crystal, system, functional, remark, "final-state energy, E_FS, with the bare neutral dangling bond and H2O in the gas phase as the energy zero [eV]"
Si dangling bond with one O and two C back-bonds close to the interface between a SiO2 overlayer and 3C-SiC(001), "0.8 Å into the 3C-SiC from interface 1, total charge 0, reaction: Si• + H2O → Si-OH + H", RPBE, one path at one site in one model; the bonds that change differ from those named; the products have a lower arrangement; not checked against measurements, 2.48
"unsaturated bond on a Si atom bonded to three other Si atoms, close to the interface of HfSiO4 on Si(001)", "0.5 Å into the Si from interface 2, the lower (001) face of Si against HfSiO4, total charge 0, reaction: Si• + H2O → Si-OH + H", r²SCAN, "one path at one site in one model; the released atom ends up bonded, not free; an end point may not be fully relaxed; the path dips below its end; not checked against measurements", -0.47